DFT results

We ran r2SCAN+rVV10 on the etch step (*Ge)(*GeH)GeF2 + HF(g) + H2O(g) → (*Ge)GeF3 + *GeH2 + H2O(g) (HF breaking the Ge-Ge chain bond, with H2O as the proton's relay; once the site has reacted with 1 HF) on Ge(110), with one H on each top Ge atom (1.36 nm² cell) and found that its equilibrium length of the product's new Ge-F bond is 1.74 Å and its equilibrium length of the product's new Ge-H bond is 1.53 Å.

We ran r2SCAN+rVV10 on the etch step (*N)2(*NH)GeF + HF(g) + H2O(g) → (*N)2GeF2···*NH2 + H2O(g) (HF adding across the Ge-N back bond (to *NH), with H2O as the proton's relay; Ge in place of the reacting Si atom) on (0001)-oriented β-Si<sub>3</sub>N<sub>4</sub> covered by NH<sub>2</sub> and NH species at respective areal densities of 6.0 and 6.0 per nm² (A<sub>cell</sub> = 1.50 nm²) and found that its equilibrium length of the product's new Ge-F bond is 1.83 Å and its equilibrium length of the product's new N-H bond is 1.05 Å.

We ran r2SCAN+rVV10 on the etch step (*Si)2GeF2 + HF(g) + H2O(g) → (*Si)GeF3 + *SiH + H2O(g) (HF breaking the Ge-Si back bond, with H2O as the proton's relay; once the site has reacted with 1 HF) on Si<sub>0.5</sub>Ge<sub>0.5</sub>(100) 2×1 with a single H bonded to each dimer atom (initial bond lengths at one Ge site: Ge–F 1.74 and 1.76 Å, Ge–Si 2.39 and 2.39 Å, cell area 1.22 nm²) (remark: one random arrangement of the alloy) and found that its d_Ge-F (new bond, product) is 1.75 Å and its d_Si-H (new bond, product) is 1.48 Å.